Simulation summary

Calculations on monoclinic ZrO2, space group P21/c, doped with lanthanum (6.25% of cation sites) and containing 1.56% compensating oxygen vacancies (clamped to the polar phase's (001) plane at 0% biaxial strain, in its own lowest orientation, one quasi-random Zr30La2O63 cell) with r2SCAN+rVV10 yield an average effective coordination number of La of 6.1, a mean bond length of lanthanum atoms of 2.365 Å, an average effective coordination number of Zr of 6.6, a mean bond length of zirconium atoms of 2.141 Å, an average effective coordination number of O of 3.3 and a mean bond length of oxygen atoms of 2.146 Å.